Simulation summary

HISS predicts that orthorhombic CoNb5PtRu5 [#44] (remark: doubtful: it includes the strain energy of another functional's geometry) has an excess enthalpy over a mechanical mixture of Immm Nb5Ru6Pt and Immm Nb5Co6Pt of -10.68 meV atom⁻¹.